DFT results

At the r²SCAN level, Mn substituting for Al at the Σ9 (221)[1-10] symmetric tilt grain boundary in CsCl-type NiAl (solute swapped for an Al atom 2.2 Å from the plane of the boundary, one per 0.74 nm² of boundary area) (remark: not checked against measurements) shows an E_seg relative to a substitutional site in bulk NiAl (negative if bound) of -0.16 eV.